bixbyite Y2O3, hydrogen–hydrogen complex (H_i–H_i), charge 0, C1 symmetry, local vibrational mode: the 3rd highest of 6; r²SCAN (remark: the structure may be metastable in r2SCAN); mode KE fraction carried by the defect H closest to Y 0.98; displacement angle θ from ⟨110⟩ (defect H nearest Y) 7 °
GaN, aluminum–nitrogen complex (Al_Ga–N_i), charge +2, C1 symmetry, local vibrational mode: the 7th highest of 8, in a phonon gap; r²SCAN; proportion of the vibrational mode's kinetic energy localised on the aluminum of the defect 0.46; squared amplitude of the normalised mass-weighted eigenvector on one N atom at a distance of 1.84 Å from the defect Al 0.11; squared amplitude of the normalized mass-weighted eigenvector on a nearby Ga atom (larger value of 2 such atoms) 0.06; squared amplitude of the normalized mass-weighted eigenvector on a nearby Ga atom (smaller value of 2 such atoms) 0.06; proportion of the vibrational mode's kinetic energy localised on the nitrogen of the defect 0.04; squared amplitude of the normalised mass-weighted eigenvector on one N atom at a distance of 1.85 Å from the defect Al 0.04